Q: What does LAK on r2SCAN geometries give for an O atom (bonded to 1 In, 1 Ga and 1 Zn at 1.82 to 2.18 Å) in amorphous InGaZnO4 of low density (5.53 g/cm³) (defect-free, quenched sample 8) (remark: such values missed their lab check; a learned potential made the glass)?
A: The ¹⁷O C_Q is 4.15 MHz.